DFT results

Formula & Symmetry & Functional & ΔE$_{mix}$ vs. Cmc21 CdHg$_{2}$S$_{3}$ and Cmc21 CdHg$_{2}$Se$_{3}$ [meV atom⁻¹] \\
\hline
triclinic Cd$_{2}$Hg$_{4}$Se$_{3}$S$_{3}$ & P1, No. 1 & r2SCAN+D4 & -1.150 \\